rhombohedral ordered Sn1.5Ge0.5SiN4 [R3m], neutral antisite Sn on the Si sublattice (Sn(Si)) (4-fold site), 28-atom supercell, elemental reference states / PBEsol+D3(BJ) (remark: doubtful: it includes the strain energy of another functional's geometry) / formation energy 2.34 eV
triclinic In4Ga2N5As [P1], neutral interstitial Ga (Ga(i)), 24-atom supercell, elemental reference states / MACE-MPA-0 (machine-learned potential) (remark: doubtful: a label or description may not fit the structure that was computed) / formation energy 2.36 eV
monoclinic TiV2WSi8 [P2], neutral Si monovacancy (v(Si)) (site 1 of 8), 36-atom supercell, elemental reference states / DFT-r2SCAN / formation energy 1.53 eV
orthorhombic Ga2Al2N3P [Cmm2], neutral antisite Al on the Ga sublattice (Al(Ga)), 32-atom supercell, elemental reference states / BEEF-vdW (remark: doubtful: it includes the strain energy of another functional's geometry) / formation energy -1.44 eV
In4Ga3As6Sb [R3m], neutral Sb-on-In antisite (site 4 of 4), 42-atom cell, from the pure elements / TM (remark: doubtful: it includes the strain energy of another functional's geometry) / formation energy 1.79 eV
monoclinic YPd4Zn8 [C2/m], neutral Zn monovacancy (V(Zn)) (site 1 of 4), 26-atom supercell, elemental reference states / PET-OMat-S (machine-learned potential) / formation energy 0.78 eV
trigonal NbWSi3C5 [P3m1], neutral Si monovacancy (V(Si)) (site 3 of 3), 40-atom supercell, elemental reference states / PET-OMAD-S (machine-learned potential) / formation energy 6.36 eV
monoclinic YScN2 [C2/m], neutral Y monovacancy (V(Y)) (site 1 of 2), 32-atom supercell, elemental reference states / DFT-PBEsol / formation energy 8.89 eV
hexagonal Ru4Rh3 [P63/m], neutral antisite Rh on the Ru sublattice (Rh(Ru)) (next to 5 Rh and 7 Ru), 28-atom simulation cell, Ru-rich chemical potentials / r2SCAN+SOC (remark: doubtful: it includes the strain energy of another functional's geometry) / formation energy 0.09 eV
tetragonal Au4Cu3 [I4/mmm], neutral Cu monovacancy (V(Cu)) (13-fold site), 35-atom simulation cell, Cu-rich chemical potentials / PET-OMAD-S (machine-learned potential) / formation energy 0.69 eV
monoclinic Hf4GaN2 [P21/m], neutral Ga monovacancy (V(Ga)), 28-atom supercell, elemental reference states / SevenNet-0 (machine-learned potential) / formation energy 1.42 eV
GaAl3As2P2 [Pm], neutral P-on-Al antisite (site 3 of 3), 32-atom cell, from the pure elements / WC (remark: doubtful: it includes the strain energy of another functional's geometry) / formation energy 2.90 eV
trigonal ZrNb2MoN4 [P3m1], neutral interstitial N (N(i)), 32-atom supercell, elemental reference states / DFT-PBEsol / formation energy 3.22 eV
Mg2InN [R-3m], neutral In vacancy, 28-atom cell, from the pure elements / DFT-HSE06 (remark: doubtful: it includes the strain energy of another functional's geometry) / formation energy 0.59 eV
cubic MgSc3N [Pm-3m], neutral Mg monovacancy (V(Mg)), 35-atom supercell, elemental reference states / BEEF-vdW (remark: doubtful: it includes the strain energy of another functional's geometry) / formation energy 2.17 eV
tetragonal LaZn2Al2 [I4/mmm], neutral Al monovacancy (V(Al)), 25-atom supercell, elemental reference states / DFT-HSE06 (remark: doubtful: it includes the strain energy of another functional's geometry) / formation energy 1.87 eV
tetragonal Ca2Pt3CuAl4 [P-4m2], neutral antisite Ca on the Pt sublattice (Ca(Pt)) (4-fold site), 30-atom supercell, elemental reference states / DFT (LDA) (remark: doubtful: it includes the strain energy of another functional's geometry) / formation energy 3.02 eV
monoclinic La6As2P3S [C2/m], neutral antisite As on the P sublattice (As(P)) (site 2 of 2), 36-atom supercell, elemental reference states / PET-OMAD-S (machine-learned potential) / formation energy 0.11 eV
LaCu2O4 [I41/a], neutral La vacancy, 28-atom cell, from the pure elements / MACE-MPA-0 (machine-learned potential) / formation energy 10.33 eV
monoclinic Pd3Zn2O8 [C2/m], neutral antisite Zn on the Pd sublattice (Zn(Pd)) (site 1 of 2), 26-atom supercell, elemental reference states / DFT-HSE06 (remark: doubtful: it includes the strain energy of another functional's geometry) / formation energy 0.92 eV
Ti5VC3 [Cmmm], neutral V vacancy, 36-atom cell, from the pure elements / DFT-r2SCAN / formation energy 4.78 eV
TaRuCoGa [F-43m], neutral Co-on-Ga antisite, 32-atom cell, from the pure elements / MS-PBEl (remark: doubtful: it includes the strain energy of another functional's geometry) / formation energy 1.39 eV
trigonal MgZn5Se2Te4 [P3m1], neutral interstitial Se (Se(i)), 36-atom supercell, elemental reference states / WC (remark: doubtful: it includes the strain energy of another functional's geometry) / formation energy 0.99 eV
tetragonal Zr2RhNiCu2In2 [P-4m2], neutral Zr monovacancy (V(Zr)), 32-atom supercell, elemental reference states / SevenNet-l3i5 (machine-learned potential) / formation energy 1.48 eV